{"formula": "reaction Ru(dmbd)(CO)3* → Ru(dmbd)(CO)2* + CO* on Ru(10-15) precovered with 5.9 NH per nm²", "case": "1.69 nm² cell, dmbd: 2,3-dimethylbutadiene", "xc": "r2SCAN+rVV10//rev-vdW-DF2", "remark": "the same calculation in rev-vdW-DF2 missed its lab check on clean surfaces' barriers; the layer rearranges into a higher form than its reference, and a lower one may exist; an adsorbed state may be short-lived; the barrier may be far too high, as the path may not begin at the reactant's lowest pose; the search may have missed a lower arrangement of the layer; the barrier may be far too high, as the top wasn't joined to the reactant; no saddle, as the path falls straight to the products", "activation energy along the proposed path, from the adsorbed reactant [eV]": 0.59}
{"formula": "reaction Al(CH3CH(CH2)CH3)(Cp)* → Al(CH3CH(CH2)CH3)* + (Cp)* on Al-terminated NiAl(100)", "xc": "rev-vdW-DF2", "remark": "this method missed its lab check; an adsorbate's ring lies on the surface, and has nearly left its metal; no saddle, as the path falls straight to the products", "activation energy along the proposed path, from the adsorbed reactant [eV]": 0.25}
{"formula": "the reaction Ti(N(CH3)2)4* → Ti(N(CH3)2)3* + N(CH3)2* on Si/Ti-terminated C54-TiSi2(131) (axes a < b < c)", "xc": "rev-vdW-DF2", "remark": "this method missed its lab check; no saddle, as the path falls straight to the products", "activation energy along the proposed path, from the adsorbed reactant [eV]": 0.12, "maximum energy along the proposed reaction path, relative to the gas-phase reactant [eV]": -2.72}
{"formula": "decomposition of Ni(CO)4* to Ni(CO)3* + CO* on Cl-covered Ni/Si-terminated NiSi(111) at 5.2 Cl/nm²", "case": "simulation cell of 1.16 nm² in the surface plane", "xc": "rev-vdW-DF2", "remark": "this method missed its lab check on clean surfaces' barriers; an adsorbed state may be short-lived; the barrier may be far too high, as the path may not begin at the reactant's lowest pose; the layer rearranges into a higher form than its reference, and a lower one may exist; the search may have missed a lower arrangement of the layer; the barrier may be far too high, as the top wasn't joined to the reactant; no saddle, as the path falls straight to the products", "activation energy along the proposed path, from the adsorbed reactant [eV]": 0.89}